When the neutral hydrogen interstitial (H_i) in GaAs (supercell size: 32 atoms, chemical potential limit: Ga-rich) is calculated with r2SCAN (remark: doubtful), the ΔEf is 2.03 eV. When a sheet of Fe2SeS is calculated with PBE, the E_vac − EF is 4.49 eV. When As substituting for Si (next to 5 Co and 3 Fe) in Fe3Co3Si2 [R3m] (25% As) is calculated with PBEsol (remark: doubtful), the DOS within ~0.4 eV of EF is 0.673 states/eV per atom and the degree of spin polarisation around EF is -29.14 %. We ran PBE on neutral antisite aluminum on the scandium sublattice (AlSc) (site 1 of 2) in Al2Sc3N5 [C2/m, #12] (30-atom cell, μi = μi(pure element)) (remark: doubtful: it includes the strain energy of another functional's geometry) and found that its ΔEf is 1.33 eV.